Computed values

Calculations on a neutral Sb-on-Te antisite defect (Sb$_{Te}$) (site 2 of 2) in a sheet of Sb$_{3}$GaSe$_{4}$Te$_{2}$ (calculated in a cell of 20 atoms) with PBE yield a z$_{max}$ − z$_{min}$ of the atomic positions of 8.306 Å, an average outward displacement of the defect's nearest neighbors of -0.162 Å and a greatest distance moved by any host atom of 0.499 Å.